Computed values

At the rVV10 level, monoclinic Hf2TeSe5 (space group Pm, #6) shows an atomic volume of 25.2 Å3/atom. According to HSE06, a (100) slab of tetragonal Cd3Zn2SeTe4 (space group I-4m2, #119) (8.8 Å thick) has an electron affinity (EA) of 3.62 eV. At the PBEsol level, Na substituting for Ca (Na(Ca)) in hexagonal CaCd2 (space group P63/mmc, #194) (1 in every 12 substituted) shows a ΔE_sub of 0.73 eV. At the r2SCAN level, Li substituting for Ga (Li(Ga)) (5-fold site) in monoclinic BaPtGa3 (space group C2/c, #15) (1 in every 18 substituted) shows a mean density of states in a window of roughly ±0.4 eV centred on EF of 0.432 states/eV per atom. According to LDA, an atomically thin sheet of monoclinic WV3Se8 (space group Cm, #8) (1 layer thick) has a net magnetization of 0.11 μ_B/atom. At the optB88-vdW level, a (001) slab of monoclinic InHBr (space group C2/m, #12) (13.4 Å thick) (remark: doubtful: it includes the strain energy of another functional's geometry) shows a surface formation energy of 0.18 J/m^2. According to MACE-MPA-0 (machine-learned potential), triclinic W2Ru3Ni (space group P1, #1) has an atomic volume of 14.3 Å3/atom. According to HSE06, Rh substituting for Ti (Rh(Ti)) in rhombohedral Ti3Ni4 (space group R-3, #148) (1 in every 12 substituted) has a mean density of states in a window of roughly ±0.4 eV centred on EF of 0.480 states/eV per atom. According to LDA, monoclinic Ga2TeS (space group Cm, #8) has a calculated band gap of 0.57 eV. At the PET-MAD-S 1.6 (machine-learned potential) level, the (11-20) surface of HfTi3As2P2 (space group P3m1) (7.1 Å film) shows a surface formation energy of 1.75 J/m^2. As measured, undoped GaAs (phase not stated) has a band gap of 1.4 eV (cesiated surface). At the HSE06 level, Ir substituting for Ga (Ir(Ga)) in SC16 GaAs (space group Pa-3, #205) (1 in every 16 substituted) shows a calculated widest band gap in the vicinity of the Fermi level of 0.404 eV and a calculated HOMO-LUMO gap of 0.000 eV. According to PBEsol, tetragonal TaMo (space group P4mm, #99) has a mean density of states in a window of roughly ±0.2 eV centred on EF of 0.659 states/eV per atom.